[HSE06+D3] CsNbSBr4 in C2: theoretical band gap = 2.71 eV
[DFT-HSE06] tetragonal MgCd2Te3 in I-4m2: theoretical band gap = 2.09 eV
[DFT-HSE06] DyUN2 in R-3m (remark: 4f levels left out): theoretical band gap = 0.00 eV
[DFT-r2SCAN] orthorhombic Sc7Co2Te2 in Imm2: theoretical band gap = 0.00 eV
[r²SCANh] triclinic YBi23Ge2O40 in P1: theoretical band gap = 3.66 eV
[DFT-r2SCAN] hexagonal Pd2Sn3 in P6_3/mmc: theoretical band gap = 0.00 eV
[DFT-HSE06] Cs2TeO2F4 in I4/mmm: theoretical band gap = 5.29 eV
[r²SCAN+rVV10] tetragonal VIn7Ga8Sb16 in I-42m: theoretical band gap = 0.48 eV
[G0W0 with spin-orbit coupling] orthorhombic Sb2TeS2 in Pnma: theoretical band gap = 0.95 eV
[DFT-HSE06] Sr2ZnAsN in P4/mmm: theoretical band gap = 0.00 eV
[GW (G0W0@r²SCAN)] tetragonal BaO2 in I4/mmm, start: r²SCAN: theoretical band gap = 4.74 eV
[r²SCAN0] cubic Mg31VO32 in Pm-3m: theoretical band gap = 4.95 eV
[DFT-HSE06] trigonal AgBi3Te5 in P3m1: theoretical band gap = 0.55 eV
[PBE0] K8Li8Pb7RhF48 in C2: theoretical band gap = 3.31 eV
[DFT-HSE06] rhombohedral ordered Mg0.8Hg0.2S in R3m: theoretical band gap = 2.29 eV
[r²SCAN+rVV10] orthorhombic HgSnBi2 in Pmmn: theoretical band gap = 0.00 eV